Calculations on α-BeCl$_2$ with r²SCAN0 yield a calculated band gap of 9.02 eV.

With DD-r²SCANH with spin-orbit coupling, we obtain for Rb$_2$CuAgC$_4$ (rubidium copper silver carbide) [I4/mmm, tetragonal] a calculated band gap of 4.36 eV.

Calculations on LuNbO$_4$ (lutetium niobium oxide) [P4/nbm, tetragonal] with HSE06 yield a calculated band gap of 5.13 eV.

Calculations on Te$_3$S$_9$ [R3, rhombohedral] with DD-r²SCANH with spin-orbit coupling yield a calculated band gap of 2.59 eV.